{"formula": "CdIn2SiAs4", "sg": "I-42m", "case": "holes", "xc": "r²SCAN + spin-orbit coupling", "remark": "The undoped crystal's own electrons and holes change the coefficient by 10 μV/K or more up to 10¹⁹ per cm³ at 900 K, and the second set's often at heavier doping and lower temperature too. Those values hang on the gap, and on giving electrons and holes the same relaxation time. r2SCAN usually makes a gap too narrow. HSE06 gives these bands a gap of 0.94 eV", "thermopower S with 1e+18 carriers/cm³ at 600 K [μV/K]": 592, "thermopower S with 1e+19 carriers/cm³ at 600 K [μV/K]": 401, "thermopower S with 1e+20 carriers/cm³ at 600 K [μV/K]": 220, "thermopower S with 1e+21 carriers/cm³ at 600 K [μV/K]": 91}